First-principles data

1. orthorhombic In8 Mg3 Sr3 [Immm]: DFT (r2SCAN) B0 41 GPa
2. tetragonal Fe1 Rh1 Zr4 [I422]: DFT (r2SCAN) local magnetic moment on Zr -0.06 μ_B, local magnetic moment on Fe 2.53 μ_B, local magnetic moment on Rh 0.13 μ_B
3. CaCu6In6 [Immm]: DFT (r2SCAN) zz component of the Ca electric-field-gradient tensor in its principal axis system -0.32 ×10²¹ V/m², EFG asymmetry (Ca) 0.45, modulus of the calcium nuclear quadrupole coupling e²Qq/h 0.314 MHz, highest NQR transition frequency for Ca 0.066 MHz
4. cubic Nb1 Rh1 Ru1 Sc1 [F4̄3m]: DFT (r2SCAN) imaginary part of the dielectric constant due to interband transitions at 0.5 eV 91, imaginary part of the dielectric constant due to interband transitions at 0.75 eV 48, imaginary part of the dielectric constant due to interband transitions at 1 eV 35, imaginary part of the dielectric constant due to interband transitions at 1.25 eV 27, imaginary part of the dielectric constant due to interband transitions at 1.5 eV 28, imaginary part of the dielectric constant due to interband transitions at 2 eV 18
5. KHAs2O6 [P21/c]: DFT (r2SCAN) r2SCAN-calculated gap in the absence of spin-orbit effects 3.83 eV
6. tetragonal Ag2 Al1 Ga1 Sr1 [P4/nmm]: DFT (r2SCAN) hyperbolic bandwidth 0.00 eV, average interband dielectric loss factor ε″ over the 800–2500 nm band 39
7. CrPSe2S2 [C2/m]: r2SCAN+rVV10 per-atom electron population of the occupied Cr(3d) states 4.7, band center ε_3d − E_VBM of occupied Cr states -2.48 eV, per-atom electron population of the occupied P(3p) states 2.9, per-atom electron population of the occupied Se(4p) states 4.4, band center ε_4p − E_VBM of occupied Se states -2.63 eV, per-atom electron population of the occupied S(3p) states 4.5
8. tetragonal Al3 Co4 Si1 [P4/mmm]: DFT (r2SCAN) real part of the dielectric constant at a wavelength of 633 nm 3.4, imaginary relative permittivity (2nk) at 633 nm 13
9. orthorhombic S7 Sr3 Th1 [Imm2]: r2SCAN+rVV10 energy above the ground-state hull 13 meV per atom, cohesion energy 5.06 eV atom⁻¹, volumetric mass density 4.25 g cm⁻³, DFT+SOC formation energy -1.993 eV atom⁻¹
10. hexagonal Cd1 Hg1 Rb2 Sb2 [P6̄m2]: r2SCAN+rVV10 E_f -0.5 eV atom⁻¹
11. rhombohedral Ga2 Mn2 V3 [R3̄m]: DFT (r2SCAN) nearest-neighbour V–Mn distance 2.49 Å, nearest-neighbour Mn–Ga distance 2.58 Å
12. monoclinic Ag1 As1 S2 [C2/c]: DFT (r2SCAN) pressure coefficient of the band gap dE_g/dP -143 meV/GPa, calculated slope of Eg versus the natural logarithm of volume 2.97 eV, calculated V(∂Eg^dir/∂V) 1.88 eV, bulk modulus 20.8 GPa